With r2SCAN+rVV10, we obtain for NbW2S3Te3 (Cm) a unit cell dimension a of 13.69 Å, a length of lattice vector b of 3.418 Å, a lattice parameter c of 10.49 Å, a theoretical density of 7.596 g/cc, a mean NN distance of 2.506 Å and a conventional unit cell angle β of 123.2 degrees. Calculations on the (100) surface of Sc4Ga2O (I4/mmm) (4.2 Å film) with DFT (PBEsol) yield a computed energy band gap of 0.00 eV.